crystal; space group; system; functional; remark; result
PbSn3Te4; Cmmm; neutral Te-on-Sn antisite (site 1 of 2), 32-atom cell, chemical potentials of the pure elements; HSE06; doubtful: it includes the strain energy of another functional's geometry; defect formation energy 1.85 eV
ferroelectric LiTaO3; R3c; Ba incorporated on the Ta sublattice, on 1 of 8 sublattice sites; LDA; -; "cell spin magnetic moment 3 Bohr magnetons; largest local spin magnetic moment μ_spin 0.365 Bohr magnetons"
V6PdAl; Pm-3; neutral vacancy on the Pd sublattice, 32-atom simulation cell; r2SCAN; -; DOS near E_F (about ±0.4 eV) 1.278 states/eV per atom
Hf5N4; I4/m; (001) surface, 9.1 Å film; HSE06; -; DOS near E_F (about ±0.2 eV) 0.339 states/eV per atom
LaGa3Al4O12; Cm; -; HSE06; -; ΔE_f -2.62 eV/atom
In2GaAl3As6; P31m; Ge incorporated on the Al sublattice, on 1 of 9 sublattice sites; MS0; -; "theoretical largest energy gap near the Fermi level 0.575 eV; theoretical HOMO-LUMO energy gap ΔE_HL 0.000 eV"
Fe6ZrGe4; R-3m; (0001) slab, slab thickness = 19.7 Å; r2SCAN; not the ground state; theoretical band gap 0.00 eV
Rb4KI5; Immm; neutral H interstitial, 30-atom cell; MN15-L; doubtful: differences from other cells or methods may come from unequal k-meshes, smearings or other settings; largest local spin magnetic moment μ_spin 0.299 Bohr magnetons
Na2YbCdSb2; Pmc2_1; Ag incorporated on the Cd sublattice, on 1 of 4 sublattice sites; N12; "doubtful; 4f moments left out"; "cell spin magnetic moment 0.000 Bohr magnetons; largest local spin magnetic moment μ_spin 0.000 Bohr magnetons"
YCu4Ga6; P-6m2; Si incorporated on the Ga sublattice (12-fold site), dopant: Si, 8.33%; HSE06; -; DOS near E_F (about ±0.4 eV) 0.261 states/eV per atom
KClF2; R-3m; (11-20) slab, slab thickness = 10.8 Å; r²SCAN+D3(BJ)-ATM; -; E_vac − E_VBM 6.67 eV
FeAu4; I4/mmm; -; PET-OMat-S (machine-learned potential); -; lowest optical-branch frequency at the BZ center (negative for an imaginary mode) 41.68 1/cm
Mo6PtAl; P-4m2; neutral Mo-on-Pt antisite, 32-atom cell, chemical potentials of the pure elements; PBEsol; -; defect formation energy 0.83 eV
Mg2AgGaSe2S2; Fmm2; -; PBEsol; -; ΔE_f -0.89 eV/atom
LiCaCoH6; -; (110) film, about 9 Å thick, with Br for the outermost H; vdW-DF2; -; total magnetic moment per atom 0.05 μB/atom
Ni5GeSi; P4/mmm; Ga incorporated on the Ge sublattice, on 1 of 4 sublattice sites; PBEsol; -; DOS near E_F (about ±0.4 eV) 0.636 states/eV per atom